Computed values

Task: estimate the HSE06 hybrid DFT result for YbHf7O6N6 (Pa-3).
Answer: theoretical band gap 0.94 eV

Task: estimate the r2SCAN meta-GGA result for CaZn<sub>3</sub>Al<sub>2</sub> (Cmmm).
Answer: volume 17.9 Å³/atom

Task: estimate the r2SCAN meta-GGA result for CuAgAl(0 0 1) surface (P2/m).
Answer: surface energy 0.95 J/m2

Q: What does r2SCAN meta-GGA give for CaY<sub>3</sub>BiSi<sub>3</sub>O<sub>13</sub> (P-3)?
A: The density is 5.13 g/cm³, the energy above competing phases is 10 meV/atom and the cohesive energy is 6.48 eV/atom.